Compound  Symmetry  Method  Density of states within about 0.4 eV of the Fermi level [states/eV per atom]
trigonal NaInI4  P3m1, no. 156  r²SCAN+D3(BJ)  0.624